First-principles data

Ca3NiN3 (space group Cmcm) by SevenNet-l3i5 (machine-learned potential) (remark: without LO-TO splitting) => highest zone-center phonon 559 cm-1
Ge2Bi2Se5, sheet, -0.5% biaxial strain in its plane by LDA => electron effective mass 0.11 m_e
Pt<sub>3</sub>Se (space group Cmcm, no. 63) by r²SCAN => density of states within about 0.2 eV of the Fermi level 0.666 states/eV per atom
SrMoO<sub>4</sub> (space group I4<sub>1</sub>/a, no. 88), at 16 GPa by DD-RSH-CAM => calculated smallest direct gap 6.759 eV
Hf<sub>5</sub>ZrS<sub>3</sub> (space group R3, no. 146) by HSE => density of states within about 0.2 eV of the Fermi level 0.220 states/eV per atom
EuCa<sub>2</sub>Sn<sub>4</sub> (space group Immm, no. 71) by WC => magnetic moment 1.00 μB/atom
NbSn<sub>3</sub>S<sub>3</sub>Se<sub>5</sub> (space group P3m1, no. 156), at 1 GPa by LDA => density of states within about 0.4 eV of the Fermi level 0.462 states/eV per atom
In<sub>2</sub>Ga<sub>2</sub>Te<sub>3</sub>S<sub>3</sub> (space group Cm, no. 8) by HSE06+D3(BJ) => calculated band gap 0.98 eV
Ba<sub>2</sub>Ag<sub>2</sub>S<sub>2</sub>Se (space group C2/m, no. 12) by OFR2 => hole mass (harmonic mean over directions) 0.789 m_e
Sn<sub>3</sub>Si<sub>2</sub>GeN<sub>8</sub> (space group Cm, no. 8), at 10 GPa by SCAN+rVV10 => electron effective mass 0.31 m_e
CoMnS<sub>3</sub> (space group P2<sub>1</sub>/m, no. 11) by PET-OMat-S (machine-learned potential) => bulk modulus 63 GPa
Mg2Pb5S5Se2 (space group Cm) by r²SCAN => electron effective mass 0.27 m_e
Zn<sub>2</sub>SnPbAs<sub>2</sub>Sb<sub>2</sub> (space group Ama2, no. 40) by r²SCAN => volume 29.0 Å³/atom
Sc<sub>5</sub>Zn<sub>4</sub>Al (space group P4/mmm, no. 123) by r²SCAN => density of states within about 0.2 eV of the Fermi level 0.703 states/eV per atom, shear modulus (Hill average) 50.55 GPa, Young's modulus (Hill average) 125.8 GPa, elastic constant C11 119.0 GPa, elastic constant C12 60.93 GPa, elastic constant C13 67.04 GPa
Fr<sub>9</sub>SbP<sub>2</sub> (space group Immm, no. 71) by HSE => calculated smallest direct gap 0.745 eV
MoNi<sub>2</sub> (space group P6/mmm, no. 191) by r²SCAN+SOC => calculated band gap 0.00 eV